{"compound": "orthorhombic Si2CGe", "space_group": "Pmn2_1", "method": "LDA", "average volume per atom [Å³ per atom]": 14}
{"compound": "SrRu2GaAs", "space_group": "I4mm", "method": "HSE06", "average volume per atom [Å³ per atom]": 19}